{"compound": "TiSi2", "space_group": "Cmcm, no. 63", "system": "tantalum at the silicon position, lowest of the nonequivalent sites, elemental-reference or zero-vacancy-energy bounds for the rich limits, equilibrium with other compounds disregarded", "method": "PBEsol on r2SCAN geometries", "remark": "not checked against measurements", "heat of solution of bulk tantalum at the Ti-rich limit [eV]": 0.40, "heat of solution of bulk tantalum at the Si-rich limit [eV]": 1.41}
{"compound": "NiAl", "space_group": "Pm-3m", "system": "Ir on Al's site, rich limits set by the pure elements or spontaneous vacancies, ignoring other compounds", "method": "r2SCAN meta-GGA", "remark": "not checked against measurements", "heat of solution of bulk iridium at the Ni-rich limit [eV]": 0.18, "heat of solution of bulk iridium at the Al-rich limit [eV]": 1.23}